First-principles data

When a V5Cr4Ni(1 0 1) slab (P4/mmm) (5.7 Å thin film) is calculated with DFT-HSE06 (remark: doubtful: it includes the strain energy of another functional's geometry), the surface energy σ is 3.19 J m-2. When the (110) surface of HfNbIn (I4mm) (12.5 Å film) is calculated with DFT-PBEsol, the surface energy σ is 1.82 J m-2. We ran EAM (force field) on a CoCu2Al(11-20) slab (R3m) (7.8 Å thin film) and found that its surface energy σ is 1.63 J m-2. When a MgTiN2(11-20) slab (R-3m) (7.5 Å thin film) is calculated with DFT-PBEsol, the surface energy σ is 2.67 J m-2. We ran PET-OMAD-S (machine-learned potential) on a Sr3Au2Ge2(0 0 1) slab (C2/m) (14.5 Å thin film) and found that its surface energy σ is 0.76 J m-2. When a HfPtNiZn(1 0 0) slab (I-4m2) (9.9 Å thin film) is calculated with DFT-HSE06 (remark: doubtful: it includes the strain energy of another functional's geometry), the surface energy σ is 1.93 J m-2. When the (100) surface of Ti2Co (I4/mmm) (11.8 Å film) is calculated with PBEsol+SOC, the surface energy σ is 2.61 J m-2. We ran DFT-PBEsol on the (010) surface of eta-AuSn4 (Ccce) (11.8 Å film) and found that its surface energy σ is 0.45 J m-2.